DFT results

TiCo2In (Fm-3m) by DFT (LDA) => density of electronic states g(E) within roughly 0.2 eV on either side of the Fermi level 0.688 states/eV per atom, average band velocity magnitude at EF 2.519 10⁵ m/s, spin polarization around the Fermi energy 29.30 %, largest on-site spin moment 0.499 μ_B
ZrTi₂CuIn₂ (I4/mmm, #139) by r2SCAN+SOC => density of electronic states g(E) within roughly 0.4 eV on either side of the Fermi level 0.885 states/eV per atom
Al₂B₄N₅As (R3, #146) by DFT-PBEsol (remark: doubtful: two programs disagree under PBEsol) => double refraction (ne − no) 0.043
Ga₂AlBN₄ (P4̄2m, #111) by DFT-r2SCAN => lattice constant a 4.253 Å, unit cell dimension c 4.253 Å, mass density 5.036 g/cc, mean nearest-neighbour distance 1.747 Å, min. B–1NN distance 1.646 Å, maximum first-shell bond length around boron 1.646 Å
Pb3CdTe4 (Pmmm) by GFN1-xTB (tight binding) (remark: without LO-TO splitting) => maximum zone-center phonon frequency (no LO-TO splitting) 155 cm^-1
ZrLiAg (P4/nmm) by DFT-PBEsol => frequency of the lowest Γ-point optical mode (negative values denote imaginary frequencies) 55.00 cm^-1
SnSe (P3m1), on the lattice of GeSe by rSCAN => density of electronic states g(E) within roughly 0.2 eV on either side of the Fermi level 0.111 states/eV per atom
Sr2SSe (R3m) by SCAN => V/N 29.3 Å³ per atom